Simulation summary

[DFT-PBEsol] trigonal AgTlRhF₆ [P312], neutral native Tl interstitial (Tlᵢ), 27-atom cell, from the pure elements: formation energy = -1.62 eV
[DFT-r2SCAN] PdAu3In3Sn3 [P3m1], neutral Pd-on-Sn antisite (6-fold site), 30-atom cell, from the pure elements: formation energy = 0.31 eV
[DFT-HSE06] monoclinic Ba₄AsSe₂ [P2₁/m], neutral Se antisite on the As site (Se_As), 28-atom cell, from the pure elements (remark: doubtful: it includes the strain energy of another functional's geometry): formation energy = -0.88 eV
[DFT (LDA)] cubic CaLu₂O₄ [Fd3̄m], neutral Ca antisite on the Lu site (Ca_Lu), 28-atom cell, from the pure elements (remark: doubtful: it includes the strain energy of another functional's geometry): formation energy = 3.58 eV
[DFT-r2SCAN] monoclinic Sc₄H₁₁F [Cm], neutral Sc vacancy (V_Sc) (next to 11 H), 32-atom cell, from the pure elements: formation energy = 5.20 eV
[DFT-HSE06] trigonal V₂Mo₇ [P3̄m1], neutral Mo antisite on the vanadium site (Mo_V), 36-atom cell, Mo-rich (remark: doubtful: it includes the strain energy of another functional's geometry): formation energy = -0.17 eV
[PET-OMat-S (machine-learned potential)] In₂PbF₄, neutral Pb vacancy (V_Pb) in a sheet, 28-atom cell, from the pure elements (remark: doubtful): formation energy = 3.03 eV
[MS-PBEl] tetragonal LaRhPdSbAs [P4/nmm], neutral interstitial C (Cᵢ), 30-atom cell, from the pure elements (remark: doubtful: it includes the strain energy of another functional's geometry): formation energy = 3.06 eV
[DFT-r2SCAN] CaAg2SnS4 [I-42m], neutral Ag vacancy, 32-atom cell, from the pure elements: formation energy = 1.37 eV
[AM05] monoclinic BaSr₂ZnF₈ [P2/m], neutral F vacancy (V_F) (3-fold site), 36-atom cell, from the pure elements (remark: doubtful: it includes the strain energy of another functional's geometry): formation energy = 5.70 eV
[PET-OMat-S (machine-learned potential)] orthorhombic Al₄PAs₂Sb [Amm2], neutral P antisite on the Al site (P_Al) (next to 2 As and 2 P), 32-atom cell, from the pure elements: formation energy = 2.60 eV
[DFT-r2SCAN] FrCdCl3 [Pm-3m], neutral Cd interstitial, 40-atom cell, from the pure elements (remark: doubtful): formation energy = 3.44 eV
[DFT-r2SCAN] HgZn5S3Te3 [P3m1], neutral Te interstitial, 36-atom cell, from the pure elements: formation energy = 1.71 eV
[DFT-PBEsol] Ga3B2As5 [Imm2], neutral As vacancy (next to 2 B and 2 Ga), 50-atom cell, from the pure elements (remark: doubtful: it relaxed to a cell whose proportions differ from the given one's by over 8%): formation energy = 2.90 eV
[DFT-r2SCAN] tetragonal Ag₂Cu [P4/mmm], neutral interstitial He (Heᵢ), 24-atom cell, Ag-rich: formation energy = 2.90 eV
[N12] tetragonal In₄NPAs₂ [P4̄2m], neutral In vacancy (V_In), 32-atom cell, from the pure elements (remark: doubtful: it includes the strain energy of another functional's geometry): formation energy = 3.09 eV
[PET-MAD-S 1.6 (machine-learned potential)] tetragonal MgY₃Pd₄ [P4/mmm], neutral Y antisite on the Mg site (Y_Mg), 32-atom cell, from the pure elements: formation energy = -0.58 eV
[vdW-DF-C09] PtS₂, neutral S vacancy (V_S) in a sheet, 36-atom cell, S-rich (remark: doubtful: it includes the strain energy of another functional's geometry): formation energy = 2.31 eV
[DFT-PBEsol] orthorhombic Mg₄LaZn [Pmma], neutral Mg antisite on the Zn site (Mg_Zn), 24-atom cell, from the pure elements: formation energy = 0.80 eV
[DFT-HSE06] triclinic Mo₂NiAl₉ [P1], neutral Al antisite on the Mo site (Al_Mo) (next to 9 Al and 3 Ni), 36-atom cell, from the pure elements (remark: doubtful: it includes the strain energy of another functional's geometry): formation energy = -0.64 eV
[MACE-MPA-0+D3(BJ) (machine-learned potential)] orthorhombic CdZn₃S₃Se [Pmm2], neutral Zn vacancy (V_Zn) (site 3 of 3), 32-atom cell, from the pure elements: formation energy = 3.09 eV
[DFT-PBEsol] monoclinic HfGe₃O₈ [P2/m], neutral O vacancy (V_O) (site 2 of 4), 48-atom cell, from the pure elements: formation energy = 4.67 eV
[revTPSS] tetragonal MgLaCoAl₂ [P4/mmm], neutral Al antisite on the La site (Al_La), 30-atom cell, from the pure elements (remark: doubtful: it includes the strain energy of another functional's geometry): formation energy = 2.68 eV
[DFT-r2SCAN] monoclinic Mg₂HgZn₂S₅ [Cm], neutral S vacancy (V_S) (next to 3 Mg and 1 Zn), 30-atom cell, from the pure elements (remark: doubtful: it includes the strain energy of another functional's geometry): formation energy = 4.25 eV
[DFT-r2SCAN] hexagonal Sc₁₀Ga₃Bi₃ [P6̄2m], neutral interstitial O (Oᵢ), 32-atom cell, from the pure elements: formation energy = -5.96 eV
[DFT-PBEsol] trigonal Y₃RuAl₃Sn₂ [P31m], neutral Y vacancy (V_Y), 27-atom cell, from the pure elements: formation energy = 3.55 eV
[vdW-DF3-opt2] tetragonal TaRu₃Si₂ [P4/mmm], neutral interstitial C (Cᵢ), 24-atom cell, from the pure elements (remark: doubtful: it includes the strain energy of another functional's geometry): formation energy = -0.44 eV
[r²SCAN+SOC] tetragonal Hf₅MoSi₄ [P4/m], neutral native Mo interstitial (Moᵢ), 30-atom cell, from the pure elements (remark: doubtful: it includes the strain energy of another functional's geometry): formation energy = 4.54 eV
[SOGGA11] In7GaTe3Se5 [P3m1], neutral Se vacancy (site 1 of 5), 48-atom cell, from the pure elements (remark: doubtful: it includes the strain energy of another functional's geometry): formation energy = 1.77 eV
[DFT-r2SCAN] tetragonal YSc₂Pt₉ [P4/mmm], neutral Pt vacancy (V_Pt) (site 4 of 4), 24-atom cell, from the pure elements: formation energy = 1.61 eV
[PET-MAD-S 1.6 (machine-learned potential)] tetragonal MgRh₂PtB [P4/mmm], neutral Rh antisite on the Mg site (Rh_Mg), 30-atom cell, from the pure elements: formation energy = 2.96 eV
[rVV10] HfSeTe [P1], neutral Hf vacancy (site 1 of 5), 30-atom cell, from the pure elements (remark: doubtful: it relaxed to a cell whose proportions differ from the given one's by over 8%): formation energy = 4.16 eV